{"formula": "Hf3SSe2Te3", "sg": "P3m1", "case": "+1.6% isotropic strain within the (0001) plane", "xc": "OFR2", "electronic density of states near the Fermi level (within about 0.2 eV) [states/eV per atom]": 0.173}
{"formula": "Co5Ni3Pt2", "sg": "Amm2", "case": "+2.25% shear strain between [010] and [001]", "xc": "DFT (r2SCAN)", "electronic density of states near the Fermi level (within about 0.2 eV) [states/eV per atom]": 0.872, "spin polarization ratio near the Fermi energy [%]": -67.97, "maximum local spin moment [μ_B]": 2.099, "strain-induced change in total energy [meV per atom]": 1.285, "σ_shear [GPa]": 1.657}
{"formula": "CrFeNi6", "sg": "P4/mmm", "xc": "PBEsol+DMFT", "largest screened d-shell local moment in the paramagnetic phase [μ_B]": 2.553, "highest instantaneous on-site magnetic moment of the d electrons [μ_B]": 2.825}
{"formula": "Rh2CoGe", "sg": "I4/mmm", "xc": "DFT (LDA)", "magnetic moment per atom [Bohr magnetons per atom]": 0.48}
{"formula": "Zr3S5Te", "sg": "P3m1", "xc": "HSE06+D3(BJ)", "computed Eg [eV]": 0.00}
{"formula": "Al2SSe2", "sg": "I41md", "case": "under uniaxial strain of -1.2% in the [110] direction", "xc": "hybrid DFT (HSE06)", "computed minimum vertical band gap [eV]": 3.592, "reciprocal of the direction-averaged inverse hole effective mass [mₑ]": 0.525, "strain-induced change in total energy [meV per atom]": 0.184, "uniaxial stress (tension positive) [GPa]": -0.165}
{"formula": "C6H10N2O4", "sg": "Ibam", "xc": "DD-r2SCANH", "computed minimum vertical band gap [eV]": 3.802}
{"formula": "LaPtGaSi", "sg": "Cmcm", "xc": "DFT-PBEsol", "electronic density of states near the Fermi level (within about 0.2 eV) [states/eV per atom]": 0.446, "polycrystalline shear modulus in the Voigt-Reuss-Hill approximation [GPa]": 56.07, "Young's modulus (Voigt–Reuss–Hill average) [GPa]": 144.1, "Hill-averaged Poisson ratio": 0.284, "longitudinal wave speed cL in a polycrystal [km/s]": 4.565, "isotropic aggregate VS [km/s]": 2.506}
{"formula": "Fe2PtNiN", "sg": "P4/mmm", "case": "at 10 GPa", "xc": "hybrid DFT (HSE06)", "remark": "doubtful: the cells may be in different spin or electronic states, so their differences needn't come from the stated change", "single-crystal elastic constant C13 [GPa]": 140.5, "single-crystal elastic constant C33 [GPa]": 431.2, "single-crystal elastic constant C44 [GPa]": 105.9, "maximum local spin moment [μ_B]": 3.224}
{"formula": "Ca8Pd6CuAg", "sg": "Fmm2", "xc": "DFT (r2SCAN)", "unit-cell parameter a [Å]": 7.963, "unit-cell parameter b [Å]": 8.785, "cell length c [Å]": 21.79, "ρ_calc [g cm⁻³]": 4.926, "⟨dNN⟩ [Å]": 2.856, "shortest Cu–X distance (X in the first shell) [Å]": 2.559}
{"formula": "Pb2Hg2S3Te", "sg": "R3m", "xc": "DFT (r2SCAN)", "unit-cell parameter a [Å]": 4.265, "cell length c [Å]": 49.55, "ρ_calc [g cm⁻³]": 6.633, "⟨dNN⟩ [Å]": 2.718}
{"formula": "Sc2GaAlN4", "sg": "I-4", "case": "under uniaxial strain of -1.5% in the [110] direction", "xc": "MACE-MPA-0 (machine-learned potential)", "strain-induced change in total energy [meV per atom]": 1.169, "uniaxial stress (tension positive) [GPa]": -2.002}